First-principles data

With DD-RSH-CAM, we obtain for interstitial Ag in FeSi-type RuSi (P213) a closest silver–silicon distance, charge state 0 of 2.19 Å and a closest silver–silicon distance, charge state -1 of 2.19 Å.